HSE06 run on ScGe (space group C2/c), Sn substituting for Ge, 1 in 14 (remark: doubtful: it includes the strain energy of another functional's geometry) finished: substitution energy = 0.73 eV
r²SCAN run on C8 Nb1 Ta3 Ti4 (space group P-1, No. 2), S_C center (site 4 of 4), substitution level 1/16 finished: substitution energy = 0.80 eV
PET-OMAD-S (machine-learned potential) run on Ge1 Si5 W10 (space group C2, No. 5), Cu_Si center (next to 2 Ge and 8 W), substitution level 1/10 finished: substitution energy = 0.45 eV
PBEsol run on Cu2ZnSnS4 (space group Pmn21), Hg substituting for Zn, 1 in 4 finished: substitution energy = 1.28 eV
optPBE-vdW run on Pd2AgSn4 (space group R-3m), Ga substituting for Sn (10-fold site), 1 in 16 (remark: doubtful: it includes the strain energy of another functional's geometry) finished: substitution energy = -0.04 eV
PET-OMat-S (machine-learned potential) run on CaF2-type cobalt disilicide, Mo_Co center, substitution level 1/8 finished: substitution energy = 1.67 eV
vdW-DF2 run on Bi1 Pd6 Zr1 (space group P4/mmm, No. 123), Cd_Bi center, substitution level 1/4 (remark: doubtful: it includes the strain energy of another functional's geometry) finished: substitution energy = -1.25 eV
vdW-DF3-opt1 run on W7Mo (space group R-3m), Nb substituting for Mo, 1 in 4 (remark: doubtful: it includes the strain energy of another functional's geometry) finished: substitution energy = -0.39 eV
PET-MAD-S 1.6+D3(BJ) (machine-learned potential) run on thiogallate-type cadmium aluminum selenide, Mg_Al center (site 1 of 2), substitution level 1/10 finished: substitution energy = 0.21 eV
HSE06 run on strontium orthostannate (space group P4_2/ncm, No. 138), Ge_Sn center, substitution level 1/4 finished: substitution energy = -0.15 eV
PBEsol run on V6RhPt (space group Pm-3), Co substituting for Rh, 1 in 4 finished: substitution energy = 0.55 eV
BLYP run on Pd2 Pt5 Zn1 (space group I4/mmm, No. 139), Al_Pt center (next to 8 Pt and 4 Zn), substitution level 1/25 (remark: doubtful: it includes the strain energy of another functional's geometry) finished: substitution energy = -2.55 eV
vdW-DF-cx run on Cd3HgZn4S8 (space group Pm), Au substituting for Zn (site 1 of 4), 1 in 8 (remark: doubtful: it includes the strain energy of another functional's geometry) finished: substitution energy = 2.73 eV
PET-OMAD-S (machine-learned potential) run on Mo5 W3 (space group Pmm2, No. 25), vanadium replacing Mo (site 3 of 5), substitution level 1/20 finished: substitution energy = -0.39 eV
PBEsol run on Rh1 S1 Sn1 (space group P-1, No. 2), Te_S center, substitution level 1/12 finished: substitution energy = 0.85 eV
N12 run on Ba2PdAg3Sb4 (space group P-4m2), Cu substituting for Ag (4-fold site), 1 in 12 (remark: doubtful: it includes the strain energy of another functional's geometry) finished: substitution energy = -0.07 eV
PBEsol run on Al6 As1 P5 (space group Cm, No. 8), Ge_P center (site 2 of 3), substitution level 1/15 finished: substitution energy = 2.37 eV
PET-OMAD-S (machine-learned potential) run on Ag1 Mg2 Pt9 (space group P4/mmm, No. 123), Zn_Mg center, substitution level 1/4 finished: substitution energy = 1.02 eV
MACE-MPA-0 (machine-learned potential) run on Br5 Cs3 Li2 (space group Cm, No. 8), S_Br center (3-fold site), substitution level 1/15 finished: substitution energy = 2.18 eV
r²SCAN run on zinc titanium nitride (space group Pna2_1, No. 33), In_Ti center, substitution level 1/8 finished: substitution energy = 5.74 eV
r²SCAN run on Ga3P2As (space group P63mc), Hg substituting for Ga (next to 1 As and 3 P), 1 in 24 finished: substitution energy = 1.97 eV
PBEsol run on VPt3 (space group Pm-3m), Zr substituting for Pt, 1 in 24 finished: substitution energy = -0.61 eV
WC run on SrMgPt2Zn (space group I-4m2), Y substituting for Sr, 1 in 5 (remark: doubtful: it includes the strain energy of another functional's geometry) finished: substitution energy = -0.38 eV
r2SCAN+rVV10 run on S3 Se2 Te1 Zr3 (space group P3m1, No. 156), Sc_Zr center (next to 6 S), substitution level 1/12 finished: substitution energy = 0.17 eV
PBEsol run on stannite Cu2HgSiTe4, W_Hg center, substitution level 1/4 finished: substitution energy = 3.51 eV
PBEsol run on Ca4 Ir1 O6 (space group R-3c, No. 167), Cd_Ir center, substitution level 1/4 finished: substitution energy = 0.94 eV
r²SCAN run on delta-AuSn (space group P63/mmc), Bi substituting for Au, 1 in 16 finished: substitution energy = 1.51 eV
r2SCAN-L run on ScTa2Al4 (space group I4/mmm), Zr substituting for Ta, 1 in 8 (remark: doubtful: it includes the strain energy of another functional's geometry) finished: substitution energy = 0.12 eV
PET-OMat-S (machine-learned potential) run on Mg1 Pb3 S6 Sn2 (space group P3m1, No. 156), Cl_S center (site 6 of 6), substitution level 1/18 finished: substitution energy = -0.72 eV
PBEsol run on Cd1 Ge1 Na2 Se4 (space group I-4, No. 82), Sb_Ge center, substitution level 1/4 finished: substitution energy = 1.20 eV
N12 run on Ga1 In5 P1 Sb5 (space group Cm, No. 8), Mg_In center (site 1 of 5), substitution level 1/15 finished: substitution energy = 0.33 eV
PBEsol run on Al4 Ba1 (space group I4/mmm, No. 139), Cd_Al center (5-fold site), -1.5% (001) epitaxial strain, dopant fraction 1/20 finished: substitution energy = -0.06 eV